Computed values

DFT-r2SCAN run on HfCu2Si2 (I4/mmm, No. 139), (103) face finished: NH3 adsorption energy ΔE_ads in the molecular state from r2SCAN = -1.21 eV
DFT-r2SCAN run on CaMg2F6 (P-31m, No. 162) finished: ρ = 3.02 g/cm³, E_hull (compound itself excluded from the hull) = 24 meV atom⁻¹, cohesive energy Ec = 5.14 eV per atom
DFT-r2SCAN run on GdNi4Au (F-43m, No. 216) finished: ρ = 11.64 g/cm³, E_hull (compound itself excluded from the hull) = 36 meV atom⁻¹, cohesive energy Ec = 4.66 eV per atom, N(EF) = 0.79 per eV per atom
DFT-r2SCAN run on Si: the Si(001) surface with 2 F and 2 O added, structure 44c237 finished: energy relative to the initial configuration = -2.13 eV